Simulation summary

With r²SCAN, we obtain for monoclinic LiSeSbS in Pm, no. 6 (under +1.5% shear between [001] and [010]) an E_strain of 0.270 meV atom⁻¹ and a shear stress of 0.193 GPa.
Calculations on wurtzite BeO (ε_biax = +0.75% in the (11-20) plane) with LDA yield an E_strain of 1.116 meV atom⁻¹ and an average in-plane stress (tensile positive) of 3.811 GPa.
Calculations on rhombohedral Na4ZnAs2 in R-3m, no. 166 (ε_biax = -1.6% in the (0001) plane) with r²SCAN yield an E_strain of 2.473 meV atom⁻¹ and an average in-plane stress (tensile positive) of -0.958 GPa.
Calculations on GeSi3 in Pmmn (+1.5% biaxial strain in the (001) plane) with Tersoff (force field) yield an E_strain of 4.106 meV atom⁻¹ and an average in-plane stress (tensile positive) of 2.102 GPa.
With PET-OMAD-S (machine-learned potential), we obtain for tetragonal ordered Ge0.5Si0.5C in P-4m2, no. 115 (ε_biax = +2.4% in the (001) plane) an E_strain of 14.18 meV atom⁻¹ and an average in-plane stress (tensile positive) of 8.322 GPa.
Calculations on tetragonal Ca4ZnO5 in I4, no. 79 (under +3.6% shear between [001] and [110]) with MACE-MPA-0+D3(BJ) (machine-learned potential) yield an E_strain of 3.662 meV atom⁻¹ and a shear stress of 2.523 GPa.
Calculations on trigonal HfSnS4 in P3m1, no. 156 (ε_biax = +0.75% in the (0001) plane) with rev-vdW-DF2 yield an E_strain of 1.186 meV atom⁻¹ and an average in-plane stress (tensile positive) of 1.118 GPa.
With PBEsol, we obtain for monoclinic Cs2MoO2S2 in C2/c, no. 15 (ε_biax = -2.4% in the (001) plane) an E_strain of 2.969 meV atom⁻¹ and an average in-plane stress (tensile positive) of -0.742 GPa.
Calculations on tetragonal ordered Hg0.5Zn0.5Te in P-4m2, no. 115 (ε_biax = -1.5% in the (001) plane) with Stillinger-Weber (force field) yield an E_strain of 2.713 meV atom⁻¹ and an average in-plane stress (tensile positive) of -0.922 GPa.
With r²SCAN, we obtain for trigonal Ge2Si in P-3m1, no. 164 (ε_biax = +0.75% in the (0001) plane) an E_strain of 1.344 meV atom⁻¹ and an average in-plane stress (tensile positive) of 1.508 GPa.
Calculations on TiMnRhGe in F-43m (+1.6% biaxial strain in the (001) plane) with r²SCAN yield an E_strain of 8.353 meV atom⁻¹ and an average in-plane stress (tensile positive) of 6.259 GPa.
With PBEsol, we obtain for orthorhombic ZrSi2C3 in Imm2, no. 44 (ε_biax = -2.4% in the (100) plane) an E_strain of 20.31 meV atom⁻¹ and an average in-plane stress (tensile positive) of -11.43 GPa.
With r²SCAN, we obtain for tetragonal Cs4TlCl5 in I4, no. 79 (-2.4% uniaxial deformation along [100]) an E_strain of 1.437 meV atom⁻¹ and a tension-positive uniaxial stress of -0.459 GPa.
With r²SCAN, we obtain for wurtzite BP in P63mc, no. 186 (+1.5% biaxial strain in (10-10), no Poisson relaxation) an E_strain of 7.271 meV atom⁻¹ and an average in-plane stress (tensile positive) of 6.667 GPa.
Calculations on orthorhombic Mn2RhB2 in Cmmm, no. 65 (under +1.5% shear between [010] and [001]) with SevenNet-0 (machine-learned potential) yield an E_strain of 0.198 meV atom⁻¹ and a shear stress of 0.431 GPa.
Calculations on MgCd2SeSTe in Cm (+1% biaxial strain in the (001) plane) with vdW-DF2 yield an E_strain of 0.852 meV atom⁻¹ and an average in-plane stress (tensile positive) of 0.489 GPa.
Calculations on NaAgHgGeSSe3 in P1 (+2% biaxial strain in the (010) plane) with r²SCAN yield an E_strain of 1.935 meV atom⁻¹ and an average in-plane stress (tensile positive) of 0.617 GPa.
Calculations on trigonal In5AlP4Sb2 in P3m1, no. 156 (-1.5% uniaxial deformation along [1-100]) with PBEsol yield an E_strain of 1.398 meV atom⁻¹ and a tension-positive uniaxial stress of -1.067 GPa.
With r2SCAN+D3(BJ), we obtain for tetragonal BeCdSe2 in P-4m2, no. 115 (ε_biax = -0.5% in the (001) plane) an E_strain of 0.305 meV atom⁻¹ and an average in-plane stress (tensile positive) of -0.411 GPa.
With r2SCAN+D3(BJ), we obtain for hexagonal YHBr2 in P63/mmc, no. 194 (ε_biax = -2.4% in the (0001) plane) an E_strain of 10.49 meV atom⁻¹ and an average in-plane stress (tensile positive) of -3.310 GPa.
Calculations on orthorhombic Na2AgCl3 in Immm, no. 71 (ε_biax = +1% in the (001) plane) with PET-OMat-S+D3(BJ) (machine-learned potential) yield an E_strain of 0.681 meV atom⁻¹ and an average in-plane stress (tensile positive) of 0.510 GPa.
Calculations on rhombohedral Mg3AlGaSe6 in R3m, no. 160 (+3% strain along the [1-100] axis, no transverse cell relaxation) with PET-OMAD-S+D3(BJ) (machine-learned potential) yield an E_strain of 4.615 meV atom⁻¹ and a tension-positive uniaxial stress of 2.087 GPa.
Calculations on chalcopyrite CdGeP2 in I-42d, no. 122 (ε_biax = -1% in the (110) plane) with r²SCAN yield an E_strain of 2.020 meV atom⁻¹ and an average in-plane stress (tensile positive) of -1.453 GPa.
Calculations on cubic Sr2Si (+1.6% biaxial strain in (001), no Poisson relaxation) with r²SCAN yield an E_strain of 4.393 meV atom⁻¹ and an average in-plane stress (tensile positive) of 1.235 GPa.